Calculated properties

TS1 structure for attack of HF on In(OH)2(H2O)-PH2 (a molecular model of InP) leading to In–P cleavage in water, 6 further explicit waters, etchant at 1 mol/L, a path on which the metal first binds the new group; at this point: H transfer; ωB97M-V/SMD//B3LYP-D4; In-P WBO (bond to leaving group) 0.73; partial charge on the central In from IAO population analysis 1.42 e; IAO-derived partial atomic charge on the P being displaced 0.00 e